Calculations on Tl₄C₂Te₅Se (space group C2, no. 5) with PET-MAD-S 1.6 (machine-learned potential) yield a formation energy of 0.22 eV per atom.
Calculations on Mg₂PbZnTe₄ (space group Pm, no. 6) with PBEsol yield a formation energy of -0.50 eV per atom.